{"compound": "a-InGaZnO4 (low density, 4.75 g/cc)", "system": "In atom (bonded to 4 O and 1 H; to 5 O without the defect; 1.89 Å from the defect) at two interstitial H from a split H2 (charge 0; as one H on metal and a hydroxyl; the metals nearest to either H are Zn at 1.9 Å, In at 1.9 Å, Ga at 2.4 Å, In at 2.5 Å and Zn at 3.2 Å)", "method": "r2SCAN meta-GGA", "remark": "not checked against measurements; a learned potential made the glass; with the core hole its sign may differ", "initial-state In 1s binding-energy shift (relative to its element's mean in the defect-free film) [eV]": 0.37, "initial-state In 1s binding-energy shift (relative to the same atom without the defect) [eV]": 0.03}